Calculated properties

Task: estimate the RPA@r2SCAN result for boron monophosphide (BP) [Fm3̄m].
Answer: energy relative to the zinc blende structure 1231 meV/atom

Task: estimate the PET-OMat-S (machine-learned potential) result for AlP [P42/mnm].
Answer: energy relative to the zinc blende structure 62.03 meV/atom

Q: What does GFN1-xTB (tight binding) give for wurtzite SiGe [P63mc]?
A: The energy relative to the zinc blende structure is 12.49 meV/atom.